Within DFT (r2SCAN), tetragonal Ba2SnZrO6 (P4/mmm) is found to have an E_f of -3.09 eV per atom.
Within DFT (r2SCAN), tetragonal ordered Sc0.6In0.4N (I4/mmm) (remark: doubtful: it includes the strain energy of another functional's geometry) is found to have an E_f of -1.29 eV per atom.
trigonal Ga2SbI (P3m1) was studied in rVV10, where its E_f equals -0.20 eV per atom.
When Ni3Sb (δ, Pmmn) is measured, the formation enthalpy is -75.3 kJ/mol. Within r2SCAN+rVV10, Ni3Sb (R-3m) (remark: doubtful: it includes the strain energy of another functional's geometry) is found to have an E_f of 0.47 eV per atom.